DFT results

AgAlTe2 (I-42d) was studied in HSE06, where its theoretical largest gap near E_F equals 2.068 eV and its theoretical occupied-unoccupied gap equals 2.068 eV. In experiments on AgAlTe2 (I-42d), the band gap is 2.27 eV (chalcopyrite, 300 K).

Within MACE-MPA-0 (machine-learned potential), a neutral In-on-Ga antisite in In2GaAlAs4 (P3m1) (32-atom cell, from the pure elements) is found to have a formation energy of 0.18 eV.

A nanosheet of Mo3Re2S7Te3 (Cm) (1-layer slab) was studied in SOGGA (remark: doubtful), where its electron affinity (EA) equals 4.75 eV.

PdAu8Zn6 (R-3) was studied in PBEsol, where its ΔH_f equals -0.15 eV per atom.

Within HSE06, lead replacing arsenic (PbAs) in La4SnAsS2 (P2/m) (1 of 4 replaced) is found to have a substitutional energy of 2.45 eV.

Within evGW0@r2SCAN, Pb substituting for Zn (site 2 of 2) in ZnAs2 (P21/c) (1 in 8) is found to have a theoretical largest gap near E_F of 0.321 eV and a theoretical occupied-unoccupied gap of 0.321 eV. In the lab, undoped ZnAs2 (P21/c) shows a band gap of 0.92 eV.

Within MACE-MPA-0 (machine-learned potential), yttrium replacing hafnium (YHf) (next to 9 Hf, 1 Mo and 4 Pd) in Hf4MoPd (P4/mmm) (1 of 16 replaced) is found to have a substitutional energy of 0.26 eV.

Within HSE06, Fr3LuF6 (I4/m) is found to have a theoretical largest gap near E_F of 7.246 eV and a theoretical occupied-unoccupied gap of 7.246 eV.

Neutral hydrogen in an interstitial position (H_i) in MgZr2Pt2 (P4/mbm) (30-site supercell, all Δμ = 0 relative to the elemental phases) was studied in vdW-DF2 (remark: doubtful: it includes the strain energy of another functional's geometry), where its formation energy equals -0.27 eV.

The (110) surface of Hf2FeIn (P4/mmm) (4.3 Å film) was studied in MACE-MPA-0 (machine-learned potential), where its γ_surf equals 1.37 J/m^2.

A film with its surfaces parallel to the (001) planes of CoPt (approximately 7 Å thick, with Pd on the outermost Pt sites) was studied in r2SCAN, where its E_vac − E_F equals 4.91 eV.

Within PBEsol, Hf substituting for Ta (site 1 of 2) in TiTaC (R3m) (1 in 8) is found to have a density of electronic states g(E) within roughly 0.4 eV on either side of the Fermi level of 0.639 states/eV per atom.

A nanosheet of LaAt3 (Cmcm) (2-layer stack) was studied in GAM, where its theoretical band gap E_g equals 0.85 eV.

Within HISS, Nb2MnSi2 (P4/mbm) (remark: not the ground state) is found to have a theoretical band gap E_g of 0.00 eV.

Within HSE06, Au2Ag12In5(110) surface (C2/m) (13.3 Å thick film) is found to have a theoretical band gap E_g of 0.00 eV.

ScHfSn(100) surface (P4/nmm) (12.5 Å thick film) was studied in r2SCAN, where its γ_surf equals 1.66 J/m^2.